Calculated properties

According to r²SCAN, MnNi12Ge3 (P4/mmm, #123) has a n(Mn 3d) per atom summed over filled states of 5.7, a Mn 3d-band center vs. E_F (occupied states) of -2.64 eV, a n(Ni 3d) per atom summed over filled states of 8.9, a Ni 3d-band center vs. E_F (occupied states) of -2.11 eV, a n(Ge 4s) per atom summed over filled states of 1.5 and a Ge 4s-band center vs. E_F (occupied states) of -9.83 eV.
At the r²SCAN level, NiInSn3 (C2/m, #12) shows a mean Bader charge on nickel atoms of -0.59 e, a mean Bader charge on indium atoms of 0.26 e and a mean Bader charge on tin atoms of 0.11 e.